## Th2NiC2 [I4/mmm]
r²SCAN results
bulk modulus K: 138 GPa

## Ba2CrRuO6 [P63mc]
r²SCAN results
bulk modulus K: 125 GPa

## LuCuO3 [Cmc21]
r2SCAN+U results
bulk modulus K: 157 GPa

## PON [Cmcm]
r²SCAN results
total magnetic moment per atom: 0.00 Bohr magnetons per atom

## Sc2Nb3V2Mn8 [I-4]
r²SCAN results
theoretical density: 6.61 g/cm3
decomposition energy ΔE_d (compound minus competing phases): 82 meV/atom
crystal binding energy relative to isolated atoms: 4.21 eV per atom
Fermi-level density of states: 0.84 per eV per atom

## Zr2IrPd5 [P4/mmm]
r²SCAN results
E_form: -0.80 eV per atom

## Fe2CuAl2 [I4/mmm]
r²SCAN results
maximum atomic magnetic moment μ_max: 2.49 Bohr magnetons
spontaneous magnetization: 0.88 T
absolute value of the spin polarization at E_F: 13 %
energy by which FM order is favored over the best competing order: 20 meV per magnetic atom

## Ti3VO5 [Cm]
r²SCAN results
remark: the magnetic order is undecided
total magnetic moment per atom: 0.00 Bohr magnetons per atom

## LaNbO3 [Pnma]
r²SCAN results
theoretical density: 6.89 g/cm3
decomposition energy ΔE_d (compound minus competing phases): 171 meV/atom
crystal binding energy relative to isolated atoms: 6.84 eV per atom

## Mo3Al2C [P4132]
r²SCAN results
computed band gap: 0.00 eV
experiment: band gap 0 eV (β-Mn type, a metal, no gap)

## Na9Fe4Mo5O24(PO4) [R3m]
r2SCAN+U results
theoretical density: 3.76 g/cm3
decomposition energy ΔE_d (compound minus competing phases): 33 meV/atom

## LiZr2Co4Pd2In3 [Immm]
r²SCAN results
maximum atomic magnetic moment μ_max: 1.58 Bohr magnetons
spontaneous magnetization: 0.00 T
absolute value of the spin polarization at E_F: 0.00 %
energy by which FM order is favored over the best competing order: -63 meV per magnetic atom

## CuGa2Si2 [P-4m2]
r²SCAN results
theoretical density: 4.72 g/cm3
decomposition energy ΔE_d (compound minus competing phases): 212 meV/atom
crystal binding energy relative to isolated atoms: 3.63 eV per atom
Fermi-level density of states: 0.29 per eV per atom

## Ca2SnPF3 [P-3m1]
r²SCAN results
E_form: -2.93 eV per atom

## FeIn2Th4RuAs2O10 [P-4m2]
r2SCANh results
computed minimum direct energy gap: 0.25 eV
theoretical density: 8.22 g/cm3
decomposition energy ΔE_d (compound minus competing phases): 129 meV/atom

## NaCaSb [Pnma]
the RPA on a second structure type (on r2SCAN's orbitals) results
ΔE_RPA (ZrBeSi-type phase − this phase): 11 meV/atom

## SrSc2TiS6 [Cmcm]
r²SCAN results
total magnetic moment per atom: 0.00 Bohr magnetons per atom

## CsSiNH4F14 [P1]
r²SCAN results
E_form: -1.91 eV per atom

## Mo3C2 [R-3c]
r2SCAN with the coupling to phonons results
r2SCAN Sommerfeld coefficient: 25.41 mJ/(mol K²)

## Ni4Pd5Cu [P4/mmm]
r²SCAN results
modulus of rigidity: 67 GPa
elastic modulus: 180 GPa

## PdPt9 [P-6m2], (0001) surface
r²SCAN results
γ_surf: 1.57 J/m^2

## TaCo4Ge4 [P63mc]
r²SCAN results
mean atomic volume: 14.2 A^3/atom

## Ba3IrO6 [R-3]
HSE06 results
total magnetic moment per atom: 0.00 Bohr magnetons per atom

## cristobalite-like BPO4, (100) surface
r2SCAN+rVV10 results
valence band maximum below the vacuum level: 9.24 eV

## NbInAl2 [Pmma], no spin
r²SCAN results
E_form: -0.18 eV per atom

## Co3Sn3As4 [Pbca]
r2SCAN+rVV10 results
theoretical density: 7.83 g/cm3
decomposition energy ΔE_d (compound minus competing phases): 58 meV/atom
crystal binding energy relative to isolated atoms: 3.89 eV per atom
Fermi-level density of states: 0.33 per eV per atom

## Hf5TiN5 [C2/m], (201) surface
r²SCAN results
workfunction: 2.74 eV

## CuMnOSe [Pmmn]
r²SCAN results
theoretical density: 5.89 g/cm3
decomposition energy ΔE_d (compound minus competing phases): 63 meV/atom
crystal binding energy relative to isolated atoms: 4.18 eV per atom
Fermi-level density of states: 0.42 per eV per atom

## CoAlB [C2/m]
r²SCAN results
E_form: -0.26 eV per atom

## ZnWS4 [I-4]
DD-r2SCANH with spin-orbit coupling results
minimum direct energy gap less the fundamental gap with the dielectric-dependent hybrid DD-r²SCANH: 0.46 eV

## ScFe2Si2 [Pbcm]
r²SCAN results
total magnetic moment per atom: 0.00 Bohr magnetons per atom

## Sn2MoO4 [P42/m]
r2SCAN+rVV10 results
E_form: -1.72 eV per atom